DFT results

rhombohedral BaTiO3 (R3m), interstitial Co | DD-RSH-CAM (remark: a lower state may be missing; the carriers may be the host's own; a charge may not be stable; a further charge may be stable; this method missed its lab check) | max. stable charge state q: 5 e